Simulation summary

PBEsol ΔSCF on HSE06 geometries predicts that a Zr atom (bonded to 7 O at 1.99 to 2.70 Å; 6.2 Å from the defect's centre; 1.3 Å into the orthorhombic Hf0.5Zr0.5O2 from the interface) at interstitial H (charge +1; 2.1 Å into the amorphous SiO2 from the interface) in a stack of o-Hf<sub>0.5</sub>Zr<sub>0.5</sub>O<sub>2</sub>(100) on a-SiO<sub>2</sub> (remark: atoms' shifts narrowly missed their lab check; one small model of the interface; the alloy is an ordered stand-in) has a Zr 3d BE shift with respect to the mean line of pristine o-Hf<sub>0.5</sub>Zr<sub>0.5</sub>O<sub>2</sub> of 0.40 eV, an initial-state part of the Zr 3d shift relative to the mean line inside the orthorhombic Hf<sub>0.5</sub>Zr<sub>0.5</sub>O<sub>2</sub> without the defect of 0.25 eV and a Zr 3d core-level shift due to final-state effects, taking as reference the mean line inside the defect-free orthorhombic Hf<sub>0.5</sub>Zr<sub>0.5</sub>O<sub>2</sub> film of 0.15 eV. PBEsol ΔSCF on HSE06 geometries predicts that a Zr atom (bonded to 5 O at 1.92 to 2.28 Å; 1.8 Å from the defect's centre; 4.5 Å into the amorphous ZrO2 from the interface) at an O vacancy (charge 0; 5.7 Å into the amorphous ZrO2 from the interface) in a stack of amorphous ZrO<sub>2</sub> film on amorphous Al<sub>2</sub>O<sub>3</sub> (remark: atoms' shifts narrowly missed their lab check; one small model of the interface; includes a wider rearrangement of the stack) has a ΔE<sub>B</sub>(Zr 3d) relative to the same atom in the defect-free system of -0.86 eV, a Zr 3d ΔBE, initial-state part (with defect minus without, same atom) of -0.42 eV and a screening part of the defect-induced Zr 3d core-level shift (same atom, with vs. without the defect) of -0.44 eV.